DFT results

At the r2SCAN+rVV10 level, BaSeS (space group No. 2) shows a magnetic moment of 0.0 μB per atom. According to DFT (PBEsol), Tc₂AlSi₂ (space group No. 139) has a magnetic moment of 0.0 μB per atom.